First-principles data

Task: estimate the DD-PBE0 on HSE06 geometries result for a substitutional chromium impurity at the tin site (Cr_Sn) in rutile SnO2 (charge -1, spin 3/2, about D2h symmetry, nucleus: Sn with 6 O at 2.03 to 2.09 Å, 3.68 Å from the atom with the most spin, mean of 4 alike) (remark: the isotropic part lacks core polarization).
Answer: ¹¹⁹Sn isotropic hyperfine parameter -23.9 MHz and axial component b of the tin-119 hyperfine tensor (A∥ = A_iso + 2b) -0.94 MHz